W_Ta substitutional defect in amorphous Ni50Ta50 (mean over sites) was studied in RPBE on r2SCAN geometries (remark: the same calculation in r2SCAN missed its lab check; a learned potential made the glass; only 2 sites gave a value; sites were chosen for an easy hop of the host's atom), where its activation energy of the vacancy hop relative to Ta's own (barrier difference less binding) equals 0.70 eV.
Within r2SCAN, La_Ta substitutional defect in amorphous TaN (mean over sites) (remark: not checked against measurements; a learned potential made the glass; some hops differ from the host atom's; other atoms move most in some hops; some hops don't start from their lowest state; sites were chosen for an easy hop of the host's atom) is found to have an activation energy of the vacancy hop relative to Ta's own (barrier difference less binding) of -3.62 eV.
Within r2SCAN, Si on Ta's site in amorphous Cu50Ta50 (mean over sites) (remark: this method missed its lab check; a learned potential made the glass; only 1 site gave a value; sites were chosen for an easy hop of the host's atom) is found to have an activation energy of the vacancy hop relative to Ta's own (barrier difference less binding) of 0.26 eV.
Within PBEsol on r2SCAN geometries, Al_Ta substitutional defect in amorphous Ir45Ta55 (mean over sites) (remark: the same calculation in r2SCAN missed its lab check; a learned potential made the glass; only 2 sites gave a value; sites were chosen for an easy hop of the host's atom) is found to have an activation energy of the vacancy hop relative to Ta's own (barrier difference less binding) of -0.03 eV.
Within r2SCAN, Sn_Ta substitutional defect in amorphous Cu50Ta50 (mean over sites) (remark: this method missed its lab check; a learned potential made the glass; only 2 sites gave a value; sites were chosen for an easy hop of the host's atom) is found to have an activation energy of the vacancy hop relative to Ta's own (barrier difference less binding) of -0.50 eV.
Mo_Ta substitutional defect in amorphous Ta50N32O18 (mean over sites) was studied in r2SCAN (remark: not checked against measurements; a learned potential made the glass; the electronic state varies in some hops; some hops differ from the host atom's; sites were chosen for an easy hop of the host's atom), where its activation energy of the vacancy hop relative to Ta's own (barrier difference less binding) equals 0.42 eV.
Within PBEsol on r2SCAN geometries, Si_Ta substitutional defect in amorphous Ta50Si20N30 (mean over sites) (remark: not checked against measurements; a learned potential made the glass; some hops differ from the host atom's; some hops end in hardly any well; only 2 sites gave a value; sites were chosen for an easy hop of the host's atom) is found to have an activation energy of the vacancy hop relative to Ta's own (barrier difference less binding) of -1.47 eV.